According to LAK on r2SCAN geometries, an O atom (bonded to 2 In and 1 Zn; 3.18 Å from the defect) at an O vacancy holding one H (charge -1; as H on metal; the missing O was bonded to 1 In, 1 Ga and 1 Zn; nearest metals In at 1.8 Å, Zn at 1.9 Å, Ga at 2.1 Å, In at 2.7 Å and In at 3.5 Å) in amorphous InGaZnO4 (remark: such values missed their lab check; a learned potential made the glass; it may ionize in a larger cell; metals trap two of the electrons, and in HSE06 such forms are almost never as stable as charge +1) has a quadrupole coupling C_Q of ¹⁷O of 3.72 MHz.